clean NiSi(010) slab (Miller indices referred to the Pnma cell with b shortest), C atom (bonded to O and Co, and to Ni of the surface; one of 2 alike) of intact adsorbed dicobalt hexacarbonyl tert-butylacetylene, surface coverage 0.44 nm⁻²
functional: PBEsol ΔSCF on r2SCAN+rVV10 geometries
remark: not checked against measurements; the thin slab distorts; the surface is metastable, as it has a lower form; partly dissociated, with a bond stretched by over 18%; a bond of the surface opens
core-level C 1s binding-energy shift (relative to C bonded to O and Co in gaseous CCTBA, a mean over 6 such atoms, after adding the adsorbate-free surface's work function): -2.71 eV

clean monoclinic HfO2(001) surface, C atom (bonded to 3 H and C, and to Hf of the surface; one of 2 alike) of intact adsorbed ZnEt2, surface coverage 0.95 nm⁻²
functional: PBEsol ΔSCF on r2SCAN+rVV10 geometries
remark: not checked against measurements; the surface is metastable, as it has a lower form
C 1s XPS binding-energy shift relative to C bonded to 3 H and C in gaseous diethylzinc (DEZ): 0.17 eV

bare (111) face of Cu2O, C atom (bonded to 3 F and C; one of 2 alike) of intact adsorbed hexafluoroacetylacetone (enol), surface coverage 0.81 nm⁻²
functional: r2SCAN ΔSCF on r2SCAN+rVV10 geometries
remark: not checked against measurements; another termination may be more stable; the surface is metastable, as it has a lower form; includes a rearrangement of the slab; at best metastable, as a reacted form is lower; less sure, as electrons probably drifted into a level that the hole pulls down
carbon 1s core-level shift relative to C bonded to 3 F and C in hexafluoroacetylacetone vapour, averaged over 2 such atoms: -2.11 eV
final-state (screening) part of the C 1s shift (relative to C bonded to 3 F and C in gaseous Hhfac, a mean over 2 such atoms): -1.62 eV

hydroxylated β-Ga2O3(010), with 5.8 terminal OH and 5.8 bridging OH per nm², C atom (in C4H10GaO3; bonded to 2 H, O and C) of the adsorbed product of the step O-GaEt2* + O3 → O-GaEt(CH2CH2-OOOH)* (earlier: GaEt3 binds at O-H and loses Et as C2H6), coverage 0.73 per nm²
functional: PBEsol ΔSCF on r2SCAN+rVV10 geometries
remark: not checked against measurements; the product may have lower forms
C 1s core-level shift with respect to C bound to 3 H and one C in gas-phase triethylgallium: 1.04 eV

hydroxylated (0001) surface of α-Al2O3 with a bridging OH density of 15.3 nm⁻², C atom (in a molecule with no bond to the surface; bonded to 2 H and 2 C; one of 2 alike) of intact adsorbed 3-hexyne, surface coverage 0.73 nm⁻²
functional: PBEsol ΔSCF on r2SCAN+rVV10 geometries
remark: not checked against measurements
core-level C 1s binding-energy shift (relative to C bonded to 2 H and 2 C in gaseous hexyne): -1.08 eV

clean Ir(111) surface, C atom (bonded to 3 H and Al) of intact adsorbed AlMe2(OiPr), surface coverage 0.98 nm⁻²
functional: PBEsol ΔSCF on r2SCAN+rVV10 geometries
remark: not checked against measurements; partly dissociated, with a bond stretched by over 18%
core-level C 1s binding-energy shift (relative to C bonded to 3 H and Al in gaseous AlMe2(OiPr), 1.95 Å from its heavy neighbour, after adding the adsorbate-free surface's work function): -0.89 eV

gaseous thiophene, C atom (bonded to H, C and S; one of 2 alike), isolated molecule
functional: CCSD(T) with a fixed core hole on r2SCAN+rVV10 geometries
XPS chemical shift of C 1s vs. C bonded to 4 H in CH4(g): -0.09 eV

clean Ag(111) surface, C atom (in CH3; bonded to 3 H, and to Ag of the surface) of the adsorbed product of the step AlMe3 → AlMe2* + Me*, surface coverage 0.87 nm⁻²
functional: r2SCAN ΔSCF on r2SCAN+rVV10 geometries
remark: not checked against measurements; the product may have lower forms
ΔBE(C 1s) vs. C bonded to 3 H and Al in AlMe3(g) (adsorbate-free surface work function added): -2.44 eV
initial-state part of the C 1s shift (relative to C bonded to 3 H and Al in gaseous AlMe3, after adding the adsorbate-free surface's work function): 1.02 eV
final-state (screening) part of the C 1s shift (relative to C bonded to 3 H and Al in gaseous AlMe3, after adding the adsorbate-free surface's work function): -3.46 eV

hydroxylated rutile SnO2(110), with 4.7 terminal OH and 4.7 bridging OH per nm², C atom (in C2H5Zn; bonded to 2 H, C and Zn) of the adsorbed product of the step O-H* + ZnEt2 → O-ZnEt* + C2H6, coverage 0.78 per nm²
functional: HSE06 ΔSCF on r2SCAN+rVV10 geometries
remark: not checked against measurements; the product may have lower forms
ΔBE(C 1s) relative to C bonded to 2 H, C and Zn in gaseous ZnEt2: -0.70 eV

α-cristobalite SiO2(101) with 2.4 OSiMe3 and 2.4 OH per nm², C atom (in a molecule with no bond to the surface; bonded to 4 C; one of 2 alike) of intact adsorbed 2,2,6,6-tetramethyl-3,5-heptanedione (enol), coverage 0.61 per nm²
functional: HSE06 ΔSCF on r2SCAN+rVV10 geometries
remark: not checked against measurements; one of several forms of this termination
core-level C 1s binding-energy shift (relative to C bonded to 4 C in gaseous Hthd, a mean over 2 such atoms): -0.35 eV

bare (110) face of In0.5Ga0.5As, C atom (bonded to H and 2 C; one of 5 alike) of intact adsorbed aniline, surface coverage 0.69 nm⁻²
functional: PBEsol ΔSCF on r2SCAN+rVV10 geometries
remark: not checked against measurements; the alloy is an ordered stand-in
C 1s XPS chemical shift vs. C bonded to H and 2 C in gaseous aniline, mean of 5 such atoms: -0.29 eV

(111)-oriented TiN with one NH on every N site of the next growth layer, C atom (in C4H12NSi; bonded to 2 H, N and C; one of 2 alike) of the adsorbed product of the step N-H* + SiH2(NEt2)2 → N-SiH2(NEt2)* + HNEt2, surface coverage 1.08 nm⁻²
functional: RPBE ΔSCF on r2SCAN+rVV10 geometries
remark: not checked against measurements; an idealized termination; the product may have lower forms; the hole is probably overscreened in this small cell
core-level C 1s binding-energy shift (relative to C bonded to 2 H, N and C in gaseous SiH2(NEt2)2, after adding the adsorbate-free surface's work function): -1.71 eV